{"formula": "GeP₂Pb", "sg": "I4̄2d", "xc": "rSCAN", "remark": "doubtful: the gap is so narrow that the bands may be crossed or inverted", "calculated E_g^dir [eV]": 0.259}